First-principles data

Within LDA, TiPtSi (space group F-43m) is found to have a calculated band gap of 0.9 eV.
Within PET-OMat-S (machine-learned potential), Zr2NiPtGe2 (space group P-4m2) (2 + 2 superlattice) is found to have a formation energy of -0.9 eV per atom.
Within HSE06, tetragonal PbTiO3 is found to have a calculated band gap of 3.2 eV.
Fe4CoCuNi2 (space group P4/mmm) (superlattice period 2 + 2) was studied in PBEsol (remark: doubtful: it includes the strain energy of another functional's geometry), where its formation energy equals 0.0 eV per atom.
CoIr (space group P-3m1) (superlattice period 2 + 2) was studied in PBEsol, where its resistivity times mean free path, ρλ (mean over directions) equals 6.252 10⁻¹⁶ Ω m², its resistivity times mean free path, ρλ (in the basal plane) equals 5.990 10⁻¹⁶ Ω m² and its resistivity times mean free path, ρλ (along c) equals 6.849 10⁻¹⁶ Ω m².
Within LDA, a sheet of TaS2 is found to have a density of states within about 0.2 eV of the Fermi level of 0.736 states/eV per atom.
Within PBE+D3(BJ), a two-dimensional crystal of ordered In0.5Ga0.5Se0.5Te0.5 (remark: doubtful) is found to have an electron affinity of 4.5 eV.
Within WC, infinite-layer SrCoO2 (remark: doubtful: it includes the strain energy of another functional's geometry) is found to have a formation energy of -1.9 eV per atom.
Within optB86b-vdW, TiRuPtCu (space group Pmmm) (remark: doubtful) is found to have a density of states within about 0.4 eV of the Fermi level of 0.703 states/eV per atom.
YAlO3 (space group R-3c) was studied in PBEsol, where its hole mass (harmonic mean over directions) equals 0.928 m_e.
A two-dimensional crystal of Sb2Se2Te (bilayer, 180° twist, Se on top of Te) was studied in PBE+D3(BJ) (remark: doubtful), where its electron affinity equals 4.2 eV.
Within SevenNet-l3i5 (machine-learned potential), Sr2ScReO6 (space group Fm-3m) is found to have a volume of 13 Å³ per atom.